First-principles data

Formula & Space group & Case & Method & Remark & Result \\
\hline
Pd$_3$Ni$_3$GeSi$_5$ & P4mm, No. 99 & Pt at the Ni position (PtNi) (site 2 of 3), 1/12 substitution & SOGGA & - & density of states within about 0.4 eV of the Fermi level 0.310 states/eV per atom \\
Cu$_2$ICl & P-4m2, No. 115 & - & LDA & doubtful: the cell and its end members may not have kept one structure & energy of mixing from CuI and CuCl in the F-43m structure 28.80 meV/atom \\
Na$_4$AuCoO$_5$ & Cmcm, No. 63 & neutral Na-site vacancy (VNa) (4-fold site), 44-site supercell & HSE06 & - & calculated widest gap near the Fermi level 2.602 eV; calculated gap between filled and empty levels 0.259 eV; net spin moment of the cell 15 μB; largest spin moment on one atom 2.948 μB \\
MgYAu$_2$ & P4/mmm, No. 123 & - & HSE06 & - & bulk modulus 81 GPa \\